formula & symmetry & functional & remark & formation energy per atom [eV/atom] \\
\hline
NiPtBi2O8 & P2/m & DFT-r2SCAN & doubtful: it includes the strain energy of another functional's geometry & -0.88 \\